Simulation summary

crystal & symmetry & case & functional & remark & result \\
\hline
zinc silicon nitride & R-3m & +1% uniaxial strain along [11-20], other dimensions held & DSH & - & computed VBM–CBM gap 3.88 eV \\
Re-Fe-Ni compound ReFeNi & P3m1 & - & DFT-HSE06 & not the ground state; doubtful; without LO-TO splitting & maximum zone-center phonon frequency (no LO-TO splitting) 263 cm-1 \\
ScRhNi2 & P4/mmm & - & HSE12 & doubtful: it relaxed to a cell whose proportions differ from the given one's by over 8% & net spin moment 0.33 μB per atom \\
Ag-La-Zn compound Ag$_{2}$LaZn$_{3}$ & P6/mmm & - & MS2 & - & density of states within about 0.2 eV of the Fermi energy 0.504 states/eV per atom \\